With DFT-r2SCAN, we obtain for β-silicon nitride (0001) (#176) (4.4 Å thick layer) a surface energy of 3.2 J/m². When Si3N4 (phase not stated) is measured, the mean surface energy is 1.8 J/m² (clean powder).